Calculated properties

Formula & Symmetry & Theory & Shear modulus μ [GPa] & Elastic modulus [GPa] \\
\hline
EuNb8O14 & Pbam, No. 55 & r2SCAN & 105 & 267 \\
SrZnSbF & P4/nmm & r2SCAN & 18 & 49 \\
VFe4Co & P4/mmm, No. 123 & r2SCAN & 95 & 240 \\
BaMnF5 & P212121, No. 19 & r2SCAN+rVV10 & 24 & 62 \\
SrGaAsO & Cmcm & r2SCAN+rVV10 & 47 & 112 \\
Y4TiN5 & I4/mmm, No. 139 & r2SCAN & 133 & 319 \\
LuBi2O4Cl & P4/mmm, No. 123 & r2SCAN+D4 & 45 & 115 \\
Cd2Ir2O7 pyrochlore & - & r2SCAN+rVV10 & 87 & 227 \\
Ag16Ta15MoO48 & P1 & r2SCAN & 73 & 193 \\
GeSb4Te4 & P-3m1, No. 164 & r2SCAN+rVV10 & 25 & 61 \\
Ca2Te3O8 & C2/c, No. 15 & r2SCAN & 20 & 48 \\
Ag4AuZn4 & I4/mmm, No. 139 & r2SCAN & 22 & 61 \\